Calculated properties

| Compound | Space group | Functional | Remark | Result |
|---|---|---|---|---|
| CaPtAu2 | P4/mmm | r2SCAN | - | ratio of absorption cross-section to particle volume for a small sphere suspended in water at wavelengths of 400 to 700 nm 19 μm²/μm³; ratio of absorption cross-section to particle volume for a small sphere suspended in water at wavelengths of 700 to 1350 nm 3.8 μm²/μm³ |
| Hf4BN3 | Pm-3m, no. 221 | r2SCAN | - | Hf 5d partial density of states at the Fermi level per eV per Hf atom 0.35; B 2p partial density of states at the Fermi level per eV per B atom 0.29; N 2p partial density of states at the Fermi level per eV per N atom 0.091 |
| KCdIn6 | P4/mmm | r2SCAN | - | width of the photon-energy range with hyperbolic dispersion 0.00 eV; average interband dielectric loss factor ε″ over the 800–2500 nm band 53 |
| Ni5SiBi | P4/mmm, no. 123 | r2SCAN | - | reflectivity for light of wavelength 450 nm 48 %; reflectivity for light of wavelength 550 nm 55 %; reflectivity for light of wavelength 633 nm 60 %; reflectivity for light of wavelength 650 nm 61 % |
| Heusler ScAg2In | - | r2SCAN | - | 11 component of the elastic stiffness tensor in Voigt notation 105 GPa; 12 component of the elastic stiffness tensor in Voigt notation 91.1 GPa; 44 component of the elastic stiffness tensor in Voigt notation 64.8 GPa |
| Mg5Pd6As | Cmmm | r2SCAN | - | unscreened Drude plasma energy 4.92 eV; smallest eigenvalue of the unscreened plasma frequency tensor 4.59 eV; lowest plasmon energy 15.72 eV; −Re(ε)/Im(ε) at a wavelength of 633 nm 0.71; solar absorptance of an opaque sample 33 %; T_vis of a 10 nm film 37 % |
| Sr11Ru4O24 | I41/a | r2SCAN | - | ab-plane hole mass 19 m_e; hole effective mass along the c axis 18 m_e |
| Mg2AuIn8 | P4/mmm, no. 123 | r2SCAN | elastically unstable | volumetric mass density 7.25 g/cm3 |